Computed values

Molybdenum at the gallium position in gallium nitride (GaN) (charge +1, spin 1, about C3v symmetry, nucleus: Ga with 4 N at 1.93 to 1.99 Å, 3.17 Å from the atom with the most spin, mean of 3 alike) was studied in HSE06 (remark: the isotropic part lacks core polarization), where its Fermi contact term for ⁶⁹Ga equals 49.1 MHz and its ⁶⁹Ga anisotropic hyperfine parameter b (A∥ = a + 2b) equals 2.62 MHz.